First-principles data

dangling bond on a silicon atom with two nitrogen and one oxygen nearest neighbors, in the vicinity of the Si4O5N2/Si(001) interface, 4.1 Å into the amorphous Si4O5N2 from interface 1, total charge 0, reaction: Si• + HCl → Si-Cl + H / r2SCAN+rVV10 (remark: one path at one site in one model; the released atom ends up bonded, not free; a doubtful saddle; no saddle lies above both ends; not checked against measurements) / barrier for the forward reaction: 0.00 eV